Simulation summary

With PBEsol, Reuss's bound at 300 K, we obtain for Dy1 In1 Pb2 in No. 123 a PBEsol Reuss bulk modulus KR at room temperature of 54.6 GPa.

With PBEsol, Reuss's bound at 300 K, we obtain for B2 Gd1 Rh3 in No. 191 a PBEsol Reuss bulk modulus KR at room temperature of 215.8 GPa.

With PBEsol, Reuss's bound at 300 K, we obtain for Ag1 Ca1 P1 in No. 189 a PBEsol Reuss bulk modulus KR at room temperature of 73 GPa.

Calculations on CaPr2Cu4P4 in P-3m1 with PBEsol, Reuss's bound at 300 K yield a PBEsol Reuss bulk modulus KR at room temperature of 92.1 GPa.

With PBEsol, Reuss's bound at 300 K, we obtain for Al12 Mo1 in No. 204 a PBEsol Reuss bulk modulus KR at room temperature of 90.4 GPa.

With PBEsol, Reuss's bound at 300 K, we obtain for N2 Ta1 Zr1 in No. 194 a PBEsol Reuss bulk modulus KR at room temperature of 301 GPa.

Calculations on Al8 C3 N4 in No. 166 with PBEsol, Reuss's bound at 300 K yield a PBEsol Reuss bulk modulus KR at room temperature of 171.4 GPa.

With PBEsol, Reuss's bound at 300 K, we obtain for B2 Ba1 C4 in No. 40 a PBEsol Reuss bulk modulus KR at room temperature of 98.1 GPa.

With PBEsol, Reuss's bound at 300 K, we obtain for Tm2 Zn17 in No. 166 a PBEsol Reuss bulk modulus KR at room temperature of 90.6 GPa.

With PBEsol, Reuss's bound at 300 K, we obtain for As7 Cu3 Ge4 in No. 5 a PBEsol Reuss bulk modulus KR at room temperature of 72.8 GPa.

With PBEsol, Reuss's bound at 300 K, we obtain for LiSrBi in P4/nmm a PBEsol Reuss bulk modulus KR at room temperature of 29 GPa.

With PBEsol, Reuss's bound at 300 K, we obtain for Sn1 Tl3 Zr5 in No. 193 a PBEsol Reuss bulk modulus KR at room temperature of 100.3 GPa.

With PBEsol, Reuss's bound at 300 K, we obtain for LaRuGeSi2 in I4mm a PBEsol Reuss bulk modulus KR at room temperature of 115.8 GPa.

Calculations on Cu1 Rb1 Te1 in No. 194 with PBEsol, Reuss's bound at 300 K yield a PBEsol Reuss bulk modulus KR at room temperature of 27 GPa.

With PBEsol, Reuss's bound at 300 K, we obtain for ScSiB in I41md a PBEsol Reuss bulk modulus KR at room temperature of 147 GPa.

Calculations on Ge1 Zr1 in No. 225 with PBEsol, Reuss's bound at 300 K yield a PBEsol Reuss bulk modulus KR at room temperature of 116 GPa.